We ran DD-PBE0 on HSE06 geometries on Sc_Hf in ordered Hf0.5Zr0.5O2 (#7) (polar orthorhombic phase, Hf and Zr in alternate (001) planes, charge +1, spin 1, about C1 symmetry, nucleus: O with 2 Hf at 2.02 to 2.23 Å and 1 Zr at 2.17 Å, 2.56 Å from the atom with the most spin) (remark: a lower, rearranged state exists) and found that its isotropic ¹⁷O hyperfine coupling a is -7.36 MHz, its axial ¹⁷O hyperfine coupling b (A∥ = a + 2b) is -8.62 MHz, its quadrupole coupling eQVzz/h of ¹⁷O is 1.96 MHz and its net spin on the atom (in its Voronoi cell) is 0.100 electrons. When the V_O–Al_Y center in cubic Y2O3 (charge +1, spin 1/2, on the Y site with 6 O at a mean 2.28 Å, about C1 symmetry, nucleus: O with 1 Al at 1.87 Å and 3 Y at 2.37 to 2.53 Å, 2.37 Å from the atom with the most spin) is calculated with r2SCAN on HSE06 geometries (remark: in a test radical the isotropic part was over 25% off the all-electron value), the isotropic ¹⁷O hyperfine coupling a is -15.7 MHz and the axial ¹⁷O hyperfine coupling b (A∥ = a + 2b) is -2.49 MHz. When Si on Al's site next to Si on Al's site in α-Al2O3 (R-3c) (charge -1, spin 1/2, about C3 symmetry, nucleus: O with 4 Al at 1.85 to 1.98 Å, 4.11 Å from the atom with the most spin, mean of 3 alike) is calculated with HSE06 (remark: this charge is never the stable one), the isotropic ¹⁷O hyperfine coupling a is -3.40 MHz, the axial ¹⁷O hyperfine coupling b (A∥ = a + 2b) is -0.41 MHz, the quadrupole coupling eQVzz/h of ¹⁷O is 2.25 MHz, the field-gradient asymmetry η is 0.75, the net spin on the atom (in its Voronoi cell) is 0.002 electrons and the net p spin on the atom (in its PAW sphere) is 0.001 electrons. When the W_Hf–Si_Hf center in baddeleyite-type HfO2 (charge -1, spin 1/2, about C1 symmetry, nucleus: O with 1 Si at 1.67 Å and 2 Hf at 2.11 to 2.19 Å, 4.89 Å from the atom with the most spin) is calculated with HSE06 (remark: may be spin-contaminated), the isotropic ¹⁷O hyperfine coupling a is 62.6 MHz, the axial ¹⁷O hyperfine coupling b (A∥ = a + 2b) is 8.52 MHz, the quadrupole coupling eQVzz/h of ¹⁷O is -3.36 MHz, the field-gradient asymmetry η is 0.56, the net spin on the atom (in its Voronoi cell) is -0.052 electrons and the net s spin on the atom (in its PAW sphere) is -0.007 electrons. When the Si_Hf–Si_Hf center in zircon-type HfSiO4 (charge +2, spin 1, about C1 symmetry, nucleus: O with 1 Si at 1.67 Å and 1 Hf at 2.16 Å, 2.84 Å from the atom with the most spin) is calculated with DD-PBE0 on HSE06 geometries, the isotropic ¹⁷O hyperfine coupling a is -29.2 MHz, the axial ¹⁷O hyperfine coupling b (A∥ = a + 2b) is -63.8 MHz, the quadrupole coupling eQVzz/h of ¹⁷O is -13.8 MHz and the net spin on the atom (in its Voronoi cell) is 0.836 electrons. We ran PBEsol on HSE06 geometries on Li on Zn's site next to Mg on Zn's site in wurtzite ZnO (P63mc) (charge 0, spin 1/2, about Cs symmetry, nucleus: O with 1 Li at 1.89 Å, 1 Mg at 1.93 Å and 2 Zn at 1.94 Å, 3.36 Å from the atom with the most spin) (remark: another electronic state than HSE06's) and found that its isotropic ¹⁷O hyperfine coupling a is -0.47 MHz, its axial ¹⁷O hyperfine coupling b (A∥ = a + 2b) is -2.39 MHz, its quadrupole coupling eQVzz/h of ¹⁷O is 3.04 MHz and its net spin on the atom (in its Voronoi cell) is 0.014 electrons. We ran r2SCAN on HSE06 geometries on the La_Zr–Cl_O center in monoclinic ZrO2 (#14) (charge -1, spin 1/2, on the O site with 3 Zr at a mean 2.09 Å, about C1 symmetry, nucleus: O with 4 Zr at 2.13 to 2.30 Å, 3.76 Å from the atom with the most spin) (remark: in a test radical the isotropic part was over 25% off the all-electron value) and found that its isotropic ¹⁷O hyperfine coupling a is -2.42 MHz and its axial ¹⁷O hyperfine coupling b (A∥ = a + 2b) is -2.27 MHz. When the N_O–F_O center in zircon (ZrSiO4) (charge -1, spin 1/2, about Cs symmetry, nucleus: O with 1 Si at 1.63 Å and 2 Zr at 2.18 to 2.32 Å, 2.32 Å from the atom with the most spin) is calculated with r2SCAN on HSE06 geometries (remark: this charge is never the stable one; in a test radical the isotropic part was over 25% off the all-electron value), the isotropic ¹⁷O hyperfine coupling a is 0.42 MHz and the axial ¹⁷O hyperfine coupling b (A∥ = a + 2b) is -0.56 MHz. When Ni_Ti in tetragonal SrTiO3 (#140) (charge -1, spin 1/2, about C1 symmetry, nucleus: O with 1 Ni at 1.91 Å, 1 Ti at 1.99 Å and 4 Sr at 2.62 to 2.80 Å, 1.91 Å from the atom with the most spin) is calculated with r2SCAN on HSE06 geometries (remark: some of the distortion may be the host's own; in a test radical the isotropic part was over 25% off the all-electron value), the isotropic ¹⁷O hyperfine coupling a is -11.9 MHz and the axial ¹⁷O hyperfine coupling b (A∥ = a + 2b) is 2.90 MHz. When the H_i–O_N center in h-BN (#194) (at the measured lattice, charge +1, spin 1/2, about Cs symmetry, nucleus: O with 3 B at 1.47 to 1.55 Å, part of the defect, 2.21 Å from the atom with the most spin) is calculated with DD-PBE0 on HSE06 geometries, the isotropic ¹⁷O hyperfine coupling a is -30.6 MHz, the axial ¹⁷O hyperfine coupling b (A∥ = a + 2b) is -6.93 MHz, the quadrupole coupling eQVzz/h of ¹⁷O is 5.60 MHz and the net spin on the atom (in its Voronoi cell) is 0.038 electrons. When C on O's site next to Li on Ga's site in β-Ga2O3 (C2/m) (charge +1, spin 1/2, on the Ga site with 6 O at a mean 2.00 Å and the O site with 4 Ga at a mean 2.01 Å, about Cs symmetry, nucleus: O with 3 Ga at 1.83 to 1.88 Å, 2.62 Å from the atom with the most spin) is calculated with r2SCAN on HSE06 geometries (remark: this charge is never the stable one; in a test radical the isotropic part was over 25% off the all-electron value), the isotropic ¹⁷O hyperfine coupling a is -31.6 MHz and the axial ¹⁷O hyperfine coupling b (A∥ = a + 2b) is -6.70 MHz. When Ga on Mg's site next to a vacancy of Mg in MgO (Fm-3m) (charge +2, spin 3/2, about C2v symmetry, nucleus: O with 5 Mg at 2.09 to 2.20 Å, 2.97 Å from the atom with the most spin, mean of 2 alike) is calculated with r2SCAN on HSE06 geometries (remark: in a test radical the isotropic part was over 25% off the all-electron value), the isotropic ¹⁷O hyperfine coupling a is -20.8 MHz and the axial ¹⁷O hyperfine coupling b (A∥ = a + 2b) is -21.3 MHz.